Calculated properties

[revPBE+D3(BJ)] MgCd₃Zn₄O₈ (P3m1, no. 156) (remark: doubtful: it includes the strain energy of another functional's geometry): E_form = -1.38 eV/atom